Calculated properties

Formula  Symmetry  Functional  Remark  Result
CrFe4Ni3  C2, monoclinic  PET-OMat-S (machine-learned potential)  without LO-TO splitting  highest zone-center phonon 278 cm⁻¹
AuCuS  Cmcm, orthorhombic  optPBE-vdW  -  formation energy -0.15 eV per atom